First-principles data

InGa<sub>5</sub>N<sub>3</sub>Sb<sub>3</sub> in Cm by PET-OMat-S (machine-learned potential) -> lowest optical phonon at the zone centre (negative if imaginary) 35.50 cm⁻¹